DFT results

[ωB97M-V//ωB97X-D3(BJ)] gaseous NiCp(allyl)⁻, anion of: (allyl)(cyclopentadienyl)nickel: lowest-energy spin multiplicity = 2